First-principles data

Task: estimate the r2SCAN result for the (01-1) surface of La27Ir17Au in P1.
Answer: surface energy γ 0.8 J/m^2

Q: What does r2SCAN give for Ba4ZrN4 in P-1?
A: The lowest formation energy of an AB + BA antisite defect pair is 1.68 eV.

Q: What does r2SCAN give for monoclinic Al₃Co in C2/m?
A: The shear modulus of elasticity is 91 GPa and the Young's modulus is 222 GPa.

Q: What does r2SCAN give for the (01-15) surface of Lu2Co3Al in R-3m?
A: The workfunction is 3.6 eV.

Task: estimate the LDA result for cubic LiPt₇ in Fm3̄m.
Answer: bulk modulus 273 GPa

Task: estimate the r2SCAN result for a (010)-oriented monoclinic O₂₄Ti₇Zr₅ surface in Pc.
Answer: surface energy γ 1.5 J/m^2

Task: estimate the r2SCAN result for DyHfN2 in R-3m.
Answer: density 11.93 g/cm3, E_hull (compound itself excluded from the hull) -21 meV per atom and DOS(EF) 0.21 per eV per atom

Task: estimate the r2SCAN result for monoclinic N₄₀Si₂₉Zr in Pm.
Answer: magnetic moment per atom 0.0 Bohr magnetons per atom

Q: What does RPBE give for a (101̄0)-oriented rhombohedral Pd₃Te₈ surface in R3̄?
A: The ΔE_H (RPBE) is 0.28 eV, the ΔE_O (RPBE) is 1.85 eV and the hydrogen adsorption energy minus oxygen adsorption energy calculated with the RPBE functional is -1.57 eV.

Task: estimate the r2SCAN result for a (022̄1)-oriented rhombohedral AlFe₄Si₃ surface in R3.
Answer: surface energy γ 2.1 J/m^2

Q: What does HSE06 with spin-orbit coupling where it matters, over all directions give for hexagonal YInO₃ (yttrium indium oxide) in P6₃cm?
A: The effective mass of electrons is 0.41 mₑ.

Q: What does G0W0@r2SCAN give for monoclinic Au₂CdS₂Se₂Si in C2?
A: The computed QP gap at the G0W0 level is 2.93 eV.

Task: estimate the r2SCAN result for orthorhombic Al₄CdSSb₄ in Imm2.
Answer: bulk modulus 55 GPa

Task: estimate the r2SCAN+rVV10 result for HgIn4Te2Se in Cm.
Answer: V/N 34 Å^3/atom

Task: estimate the r2SCAN result for SrRh6Si4 in P-6m2.
Answer: V/N 15 Å^3/atom

Task: estimate the r2SCAN result for tetragonal Ga₅PdTm in P4/mmm.
Answer: density 8.23 g/cm3, E_hull (compound itself excluded from the hull) 14 meV per atom and DOS(EF) 0.32 per eV per atom

Task: estimate the r2SCAN+rVV10 result for orthorhombic CsTeF₅ (cesium pentafluorotellurate(IV)) in Pnma.
Answer: position of the hole polaron level relative to the valence band edge 3.74 eV and self-trapping energy EST of a hole 1.345 eV

Task: estimate the r2SCAN result for orthorhombic Ag₄In in Pnma.
Answer: heat of formation 0.0 eV per atom

Q: What does r2SCAN+rVV10 give for Hf3V2Ge3 in P63/mcm?
A: The bulk modulus is 146 GPa.

Q: What does r2SCAN give for Zr3TiN4 in Pm-3m?
A: The bulk modulus is 262 GPa.

Task: estimate the r2SCAN result for HfTiW4 in F-43m (remark: with spin-orbit coupling).
Answer: E_hull (compound itself excluded from the hull) 63 meV per atom

Task: estimate the r2SCAN result for trigonal LaLi₃P₂ in P3̄m1 (gap: G0W0, wavelength: 589, thickness: 500).
Answer: computed Kane energy at the minimum direct band gap 1.62 eV

Q: What does r2SCAN give for tetragonal CdZr in P4/mmm?
A: The shear modulus of elasticity is 46 GPa and the Young's modulus is 119 GPa.

Task: estimate the r2SCAN result for a (001)-oriented tetragonal Pd₉SbTi₂ surface in P4/mmm.
Answer: meta-GGA (r2SCAN) adsorption energy for *H -0.50 eV